Calculations on the reaction Al* + 3 F* + 3 C2H6(g) → Al vacancy + Al(C2H5)3(g) + 3 HF(g) at a top Al atom (originally bonded to 5 F) on alpha-AlF₃(11-20) (1.39 nm² surface cell) with r2SCAN+rVV10 (remark: this method missed its lab check on which materials etch) yield a ΔE_rxn per atom removed (overall reaction) of 10.55 eV.

Calculations on Si on Hf's site next to W on Hf's site in monoclinic HfO2 in P21/c (charge -1, spin 1/2, about C1 symmetry, nucleus: O with 1 Si at 1.68 Å and 2 Hf at 2.10 to 2.18 Å, 3.75 Å from the atom with the most spin) with DFT-HSE06 (remark: may be spin-contaminated) yield a ¹⁷O HFC principal value Aii (lowest in magnitude) of 35.9 MHz, a ¹⁷O HFC principal value Aii (second largest in magnitude) of 36.8 MHz, a largest-magnitude principal value of the ¹⁷O hyperfine tensor of 63.1 MHz and a core correction A1c to the ¹⁷O Fermi-contact hyperfine coupling of -6.16 MHz.

Calculations on solid Al(C8H11N2)2(Me) (C8H11N2 has SMILES CC(C)N=Cc1ccc[n-]1) (molecular solid, space group: P21/c, formula units per primitive cell: 8) with rev-vdW-DF2 yield a density of 1.199 g/cm3 and a unique-axis lattice constant of 9.255 Å.

Calculations on the surface reaction HCOOH(ads) → CHOH(ads) + O(ads) on Cp-covered Ru(10-15) (1.8 Cp nm⁻²) (surface cell area 1.69 nm²) with rev-vdW-DF2 (remark: not checked against measurements) yield a ΔE of reaction with adsorbates at infinite separation of -0.90 eV.

Calculations on the band of the C-H stretch of CH2 bonded to C and N (mixed with the symmetric C-H stretch of CH3 bonded to N; the lower in wavenumber of 2 such; 2 modes per cell) at the reacting site before the step N-Hf(NH2)(NEtMe)2* + NH3 → N-Hf(NH2)2(NEtMe)* + HNEtMe (earlier: Hf(NEtMe)4 binds at N-H and loses NEtMe as HNEtMe, then NH3 replaces the grafted group's NEtMe with NH2, releasing HNEtMe) on β-Si₃N₄(0001) with NH₂ and NH coverages of 6.0 and 6.0 nm⁻² (cell area 1.5 nm²) with r2SCAN+rVV10 yield an average length of the stretching bonds of 1.105 Å, a longitudinal Cartesian force constant between the bonded atoms of 26.2 eV/Å² and a weight of the assigned motion in the band of 58 %.

With rev-vdW-DF2, we obtain for the band of the bend of OH bonded to Hf and In (the higher in wavenumber of 2 such; one mode per cell) at the reacting site before the step O-HfCl3* + H2O → O-HfCl2(OH)* + HCl (earlier: HfCl4 binds at O-H and loses Cl as HCl) on amorphous InGaZnO₄ slab bearing 6.9 OH per square nanometer of surface (cell area 1.2 nm²) (remark: not checked against measurements; one small patch, and a learned potential made the glass; other bonds also changed, which the equation doesn't show) an IR intensity per cell with the field normal to the surface of 15 km/mol.

With r2SCAN+rVV10, we obtain for a 2-atom In cluster on θ-TaN(0001), with a full layer of NH in the places of the next N (lowest form found, unreacted with the surface) (remark: this method missed its lab check; the program warned about an electronic state; the slab's magnetism may be an artefact; an idealized termination) an energy released per atom when isolated adatoms aggregate into the cluster (positive if exothermic) of -0.15 eV, a single-atom removal energy, referenced to an isolated adatom on the surface of -0.30 eV and an Eb/n relative to isolated gas-phase atoms (positive = bound) of 1.99 eV.

Calculations on an ordered monolayer of the phosphonic acid C4H11O3P (R-PO(OH)2 → RPO3H* + ½ H2, R = butyl) on clean Nb(110) (coverage 5.21 molecules nm⁻², 2 per surface cell) with rev-vdW-DF2 (remark: this kind of calculation missed its lab check; such changes were mostly too negative) yield a work function shift relative to the uncoated surface of -2.53 eV.

Calculations on the etch step PF3(g) → F (on 1 Ni) + PF2 (on 1 O), which forms POF2, where the POF2 is held as an anion (PF3 breaking its P-F bond) on bare NiO(100) surface (1.38 nm² surface cell) with RPBE//r2SCAN+rVV10 (remark: not checked against measurements; no Hubbard U) yield an energy of the product relative to the separated reactants of 0.76 eV.

Calculations on a C substitutional on O paired with a H interstitial defect in α-aluminum oxide in R-3c, #167 (total spin moment of 0 μB in the +3 charge state and 1 μB in the +2 charge state, with a metastable structure in the +2 charge state) with DD-r2SCAN + one-dimensional multiphonon theory with HSE06 coupling (remark: it has rearranged away from the named sites; one charge is never the lowest (negative U); the carrier changes its orbital on the way; one vibration describes it poorly; from an extrapolated curve; such values missed their lab check badly, and real capture can be far faster) yield an electron-capture cross section of the +3 charge state at 300 K, direct multiphonon process of 1.6e-15 cm².

Calculations on the removal of one surface atom as InBr(g) on Br adsorbed on clean InP(110), coverage 8.2 nm⁻² (1.47 nm² surface cell) with HSE06//r2SCAN+rVV10 (remark: not checked against measurements; a rebuilt layer, which a real surface needn't reach; an upper bound) yield an E_rem, lowest value among the sites found, any ligands sourced from the surface of 2.43 eV.

With harmonic transition-state theory on rev-vdW-DF2, we obtain for the conversion of Co(CH₃N(CH₃)CH₂CHN(CH₃)CH₃)Cl₂* to CoCl₂* plus CH₃N(CH₃)CH₂CHN(CH₃)CH₃* on the CoSi₂(111) slab terminated by silicon (remark: this method missed its lab check on barriers; a bond is so stretched that an adsorbate may be little more than its pieces) a log₁₀ of the forward rate constant kf (s⁻¹) at 200 °C of 12.6, a log₁₀ of the forward rate constant kf (s⁻¹) at 300 °C of 12.9 and a log₁₀ of the forward rate constant kf (s⁻¹) at 400 °C of 13.1.

With optB88-vdW//rev-vdW-DF2, we obtain for the reaction Ru(acac)2(CO)2* → Ru(acac)2(CO)* + CO* on Al-terminated RuAl(100) precovered with 4.3 C2H5 per nm² (1.61 nm² cell, acac: acetylacetonate) (remark: the same calculation in rev-vdW-DF2 missed its lab check on clean surfaces' barriers; it binds differently on the clean surface) an ETS(covered) − ETS(clean), both relative to the gas phase of 2.66 eV.

Calculations on the reaction CH3CHCH* → CH2CHCH* + H* on Rh(100) with rev-vdW-DF2 yield a breaking C-H bond distance at the TS of 1.44 Å, a transition-state imaginary-mode wavenumber with immobile slab atoms, sign dropped of 763 cm^-1, a net QTAIM charge on the adsorbate in the transition state of -0.22 e and a ΔZPE‡ (forward) of -0.11 eV.

With DFT-HSE06, we obtain for Si on As's site next to a vacancy of As in zinc-blende GaAs in F-43m (charge -1, spin 1/2, about C1 symmetry, nucleus: Ga with 3 As at 2.50 to 2.62 Å and 1 Ga at 2.90 Å, 3.58 Å from the atom with the most spin) (remark: this charge is never the stable one; rough, as it's sensitive to the k-mesh; the isotropic part lacks core polarization) an A_iso(⁶⁹Ga) of 230 MHz and a ⁶⁹Ga anisotropic hyperfine parameter b (A∥ = a + 2b) of 8.07 MHz.

Calculations on the band of the twist of SiH2 bonded to I and O (mixed with the rock of SiH2 bonded to I and O; one mode per cell) at the reacting site before the step O-SiH2I* + H2O → O-SiH2(OH)* + HI (earlier: SiH2I2 binds at O-H and loses I as HI) on hydroxylated α-cristobalite SiO₂(101) (single silanols, 4.9 OH/nm²) (cell area 1.6 nm²) with rev-vdW-DF2 (remark: not checked against measurements) yield an IR intensity per cell with the field normal to the surface of 8.1 km/mol.

With r2SCAN+rVV10, we obtain for the etch step (*Si)SiH3 → *SiH + SiH2(g) (SiH2 leaving; once the site has reacted with 2 H2) on Si₀.₅Ge₀.₅(100)-2×1 with one H saturating the dangling bond of each dimer atom (at the Si initially bonded to H at 1.48, 1.49 and 1.49 Å and to Si at 2.35 Å, breaking its 1.48 Å and 2.35 Å bonds, 1.22 nm² cell) (remark: may include the relief of strain in an etched pit; one random arrangement of the alloy) a change in outward dipole moment per cell after the reaction step and removal of any gaseous product, relative to the surface before the step of 0.03 e Å.

Calculations on the transition state of the gas-phase protolysis Pt(MeCp)(CH3)2(NH2) + NH3 → Pt(MeCp)(CH3)(NH2)2 + CH4 (singlet path) with ωB97X-D3(BJ) yield a r_Pt–C (breaking bond) of 2.34 Å, a bond order (Mayer) of the Pt–C bond undergoing cleavage of 0.45, a r_H–N (breaking bond) of 1.39 Å, a bond order (Mayer) of the H–N bond undergoing cleavage of 0.31, a d(Pt–N) of the forming bond of 2.08 Å and a Mayer bond order of the developing platinum–nitrogen bond of 0.65.

Calculations on the reaction Ti(N(CH3)2)3(Cp)* → Ti(cyclo[CCHCHCHCH])(N(CH3)2)3* + H* on Si-terminated C54-TiSi2(111) precovered with 8.8 Cl per nm² (1.82 nm² cell) with rev-vdW-DF2 (remark: this method missed its lab check on clean surfaces' barriers; the surface itself rearranges; counts from the reactant's rearranged layer; the top may be too high, as its layer is in a higher form than the reactant's; may include a further rebuilding of the surface; the clean surface was searched harder than the layer; it binds differently on the clean surface) yield an ETS(covered) − ETS(clean), both relative to the gas phase of 2.39 eV.

With r2SCAN+rVV10//rev-vdW-DF2, we obtain for the reaction CHCCHC* → CCHCC* + H* on Si-terminated HfSi(210) (axes b < c < a) (remark: the same calculation in rev-vdW-DF2 missed its lab check) a transition-state energy relative to the adsorbed reactant of 1.28 eV.

Calculations on a Zr substitutional on Al paired with an Al vacancy in aluminum nitride (charge -1, spin 1/2, about C1 symmetry, nucleus: Al with 4 N at 1.86 to 1.89 Å, 1.89 Å from the atom with the most spin) with DD-PBE0 on HSE06 geometries (remark: the sign means little, as η is near 1) yield an aluminum-27 nuclear quadrupole coupling eQV_zz/h of -4.38 MHz.

Calculations on gaseous Cu(MeCp)2⁻ (singlet, anion of: bis(methylcyclopentadienyl)copper) with ωB97X-D3(BJ) yield a shortest Cu–C bond length (central atom to ligand) of 2.068 Å, a longest center-to-ligand Cu–C distance of 3.028 Å and a MeCp-Cu-MeCp angle of 140 degrees.

With binary-encounter-Bethe (BEB) theory on G0W0 levels//ωB97X-D3(BJ), we obtain for gaseous GaH2(hmds) (name: (bis(trimethylsilyl)amido)dihydridogallium) (remark: this method missed its lab check) a maximum total ionisation cross section by electron impact of 32.2 Å².

With r2SCAN-D4/SMD//B3LYP-D4 with no outer waters, we obtain for the stepwise complex formation reaction [Fe(H₂O)₆]²⁺ + I⁻ ⇌ [FeI(H₂O)₅]⁺ + H₂O in aqueous medium (remark: the same calculation in ωB97M-V/SMD missed its lab check; the method's mean absolute error on like measurements is 10.1 log units) a log10 of the association constant at 25 °C of 3.3.